First-principles data

formula & space group & system & theory & remark & result \\
\hline
amorphous Al2O3 capacitor with Mo(110) electrodes and 6.2 excess O atoms per nm² & - & Al atom (bonded to 4 O at 1.77 to 1.79 Å; 3.2 Å into the amorphous Al2O3 from the electrode's outer plane) in a stack & r²SCAN ΔSCF & atoms' shifts narrowly missed their lab check; one small model of the interface; the stack has a lower, rebuilt form; the oxide's binding energies are probably too high & Al 2p CEBE (zero at E_F, scale calibrated to one measured line) 75.51 eV \\
pristine Pt(111) & - & (1-ethyl-1,4-cyclohexadiene)(ethylbenzene)ruthenium adsorbed, A = 1.07 nm² per cell & optB88-vdW//r²SCAN+rVV10 & not checked against measurements; crowded by its periodic images; its electronic state is in doubt; the adsorbed molecule has a nearly broken bond & ΔE_ads for the molecularly adsorbed state (negative = stable) -2.97 eV \\
the gas-phase dissociation TiF4(C2H4)⁻ (in loosely held pieces) → TiF4⁻ + C2H4 & - & - & ωB97M-V//ωB97X-D3(BJ) & not checked against measurements & energy of dissociation at 0 K 0.16 eV \\
CH3CH2CH3 adsorbed on the Cu(111) surface & - & - & detailed balance with unit sticking on optB88-vdW//rev-vdW-DF2 & the same calculation in rev-vdW-DF2 missed its lab check on binding energies & common logarithm of the desorption rate coefficient k_des in s⁻¹ at 200 °C 11.2; common logarithm of the desorption rate coefficient k_des in s⁻¹ at 300 °C 11.7; common logarithm of the desorption rate coefficient k_des in s⁻¹ at 400 °C 12.1 \\
a-C:H network whose H atomic fraction is 36% (represented by C96H54) & - & one HCl molecule, lowest-energy site in one cell, centered 2.36 Å from the nearest atom of the pristine glass, shortest H–H contact 2.07 Å & r²SCAN+rVV10 & not checked against measurements; the glass is a bond-switching model; for the intact gas, which may also react with the glass & dissolution energy (referenced to the free gas, negative if favorable) 0.15 eV; vibrational zero-point contribution to the solution energy E_sol 0.06 eV \\
substitutional C at the Ir site 0.6 Å below the Si-terminated IrSi(011) surface & - & shortest axis b, longest axis c, carbon relaxes out of the lattice site & rev-vdW-DF2 & this method missed its lab check on pure metals; reference state: a whole plane shifted sideways, so it may depend on the slab's size & ΔE_seg (this site minus the equivalent site at 3.5 Å depth) -0.19 eV \\
gas-phase reaction AlH2(NMe2) → AlH3 + MeN=CH2 & - & - & ωB97M(2)//PBE0-D3(BJ) & not checked against measurements & enthalpy change of the reaction at 298 K 191.6 kJ mol⁻¹ \\
Co & #194 & open step edge parallel to [1-100] between (0001) terraces, unreconstructed monolayer-high steps modeled by a (11-26) vicinal slab with 3.7 Å terraces, mean value for the two steps that alternate, site-averaged over Co having 8 neighbors within a radius of 2.92 Å & GGA-PBEsol & - & outward displacement from the bulk position normal to the vicinal surface -0.07 Å; mean signed deviation of bond lengths from their bulk values -1.7 %; ε_d − E_F (occupied states only) -2.03 eV; atomic magnetic moment 1.74 μ_B \\